DFT-PBEsol predicts that an atomic C adsorbate on the (0001)-oriented surface of Ru (space group P63/mmc, #194) (A step (close-packed, square microfacet) of the unreconstructed stepped (01-19) surface, 10.5 Å mean terrace width, A/B steps alternating, 1 C every 8.1 Å along the step) (remark: not checked against measurements) has an energetic preference for the best step site over the best terrace site (positive for accumulation at steps) of 0.17 eV, a ΔE_step per unit step length (C, terrace → step) of -22 meV/Å, a dilute-limit Boltzmann estimate of log10(best step site occupancy/best terrace site occupancy) at 25 °C of 2.9, a dilute-limit Boltzmann estimate of log10(best step site occupancy/best terrace site occupancy) at 200 °C of 1.9 and a dilute-limit Boltzmann estimate of log10(best step site occupancy/best terrace site occupancy) at 400 °C of 1.3.
DFT-PBEsol predicts that the solute element In at the (111)-oriented free surface of Pd (space group Fm-3m, #225) (indium coverage of one atom per 8.2 Å of step, on unreconstructed vicinal (332) with terraces of width 12.7 Å and close-packed B steps exposing triangular microfacets) (remark: not checked against measurements) has an energetic preference for the best step site over the best terrace site (positive for accumulation at steps) of 0.09 eV, a ΔE_step per unit step length (In, terrace → step) of -11 meV/Å, a dilute-limit Boltzmann estimate of log10(best step site occupancy/best terrace site occupancy) at 25 °C of 1.6, a dilute-limit Boltzmann estimate of log10(best step site occupancy/best terrace site occupancy) at 200 °C of 1.0 and a dilute-limit Boltzmann estimate of log10(best step site occupancy/best terrace site occupancy) at 400 °C of 0.7.
r²SCAN+rVV10 on rescaled PBEsol geometries predicts that the solute element Cu at the (111)-oriented free surface of Pt (space group Fm-3m, #225) (copper coverage of one atom per 8.3 Å of step, on unreconstructed vicinal (332) with terraces of width 12.8 Å and close-packed B steps exposing triangular microfacets) (remark: not checked against measurements) has an energetic preference for the best step site over the best terrace site (positive for accumulation at steps) of 0.17 eV, a ΔE_step per unit step length (Cu, terrace → step) of -21 meV/Å, a dilute-limit Boltzmann estimate of log10(best step site occupancy/best terrace site occupancy) at 25 °C of 2.9, a dilute-limit Boltzmann estimate of log10(best step site occupancy/best terrace site occupancy) at 200 °C of 1.8 and a dilute-limit Boltzmann estimate of log10(best step site occupancy/best terrace site occupancy) at 400 °C of 1.3.
RPBE on rescaled PBEsol geometries gives the solute element Sn at the (100)-oriented free surface of Cu (space group Fm-3m, #225) (Sn line density of one atom per 7.6 Å of ledge, unreconstructed vicinal (9 -1 1) face with ledges along [011] and terraces 11.4 Å across) (remark: not checked against measurements) an energetic preference for the best step site over the best terrace site (positive for accumulation at steps) of 0.10 eV, a ΔE_step per unit step length (Sn, terrace → step) of -12 meV/Å, a dilute-limit Boltzmann estimate of log10(best step site occupancy/best terrace site occupancy) at 25 °C of 1.6, a dilute-limit Boltzmann estimate of log10(best step site occupancy/best terrace site occupancy) at 200 °C of 1.0 and a dilute-limit Boltzmann estimate of log10(best step site occupancy/best terrace site occupancy) at 400 °C of 0.7.
RPBE on rescaled PBEsol geometries predicts that the solute Cd on the (100) surface of Ni (space group Fm-3m) (unreconstructed, with the step along [011], on the vicinal (9 -1 1) surface with terraces 11.0 Å wide, one Cd per 7.3 Å of step) (remark: not checked against measurements) has an energetic preference for the best step site over the best terrace site (positive for accumulation at steps) of 0.15 eV, a ΔE_step per unit step length (Cd, terrace → step) of -20 meV/Å, a dilute-limit Boltzmann estimate of log10(best step site occupancy/best terrace site occupancy) at 25 °C of 2.6, a dilute-limit Boltzmann estimate of log10(best step site occupancy/best terrace site occupancy) at 200 °C of 1.6 and a dilute-limit Boltzmann estimate of log10(best step site occupancy/best terrace site occupancy) at 400 °C of 1.1.
RPBE on rescaled PBEsol geometries predicts that the solute element Cu at the (110)-oriented free surface of Mo (space group Im-3m, #229) (Cu line density of one atom per 8.1 Å of ledge, unreconstructed vicinal (5 4 -1) face with ledges along [1-11] and terraces 11.5 Å across) (remark: not checked against measurements) has an energetic preference for the best step site over the best terrace site (positive for accumulation at steps) of 0.30 eV, a ΔE_step per unit step length (Cu, terrace → step) of -37 meV/Å, a dilute-limit Boltzmann estimate of log10(best step site occupancy/best terrace site occupancy) at 25 °C of 5.2, a dilute-limit Boltzmann estimate of log10(best step site occupancy/best terrace site occupancy) at 200 °C of 3.2 and a dilute-limit Boltzmann estimate of log10(best step site occupancy/best terrace site occupancy) at 400 °C of 2.3.
r²SCAN+rVV10 on rescaled PBEsol geometries predicts that an atomic Cl adsorbate on the (111)-oriented surface of Ag (space group Fm-3m, #225) (chlorine coverage of one atom per 8.6 Å of step, on unreconstructed vicinal (332) with terraces of width 13.2 Å and close-packed B steps exposing triangular microfacets) (remark: not checked against measurements) has an energetic preference for the best step site over the best terrace site (positive for accumulation at steps) of 0.15 eV, a ΔE_step per unit step length (Cl, terrace → step) of -18 meV/Å, a dilute-limit Boltzmann estimate of log10(best step site occupancy/best terrace site occupancy) at 25 °C of 2.6, a dilute-limit Boltzmann estimate of log10(best step site occupancy/best terrace site occupancy) at 200 °C of 1.6 and a dilute-limit Boltzmann estimate of log10(best step site occupancy/best terrace site occupancy) at 400 °C of 1.1.
r²SCAN+rVV10 on rescaled PBEsol geometries gives an atomic O adsorbate on the (111)-oriented surface of Rh (space group Fm-3m, #225) (stepped (557) without reconstruction, close-packed A step with fourfold microfacet, 13.1 Å terrace width, 8.0 Å of step per O) (remark: not checked against measurements; run without spin, though the metal is nearly magnetic) an energetic preference for the best step site over the best terrace site (positive for accumulation at steps) of 0.15 eV, a ΔE_step per unit step length (O, terrace → step) of -19 meV/Å, a dilute-limit Boltzmann estimate of log10(best step site occupancy/best terrace site occupancy) at 25 °C of 2.6, a dilute-limit Boltzmann estimate of log10(best step site occupancy/best terrace site occupancy) at 200 °C of 1.6 and a dilute-limit Boltzmann estimate of log10(best step site occupancy/best terrace site occupancy) at 400 °C of 1.1.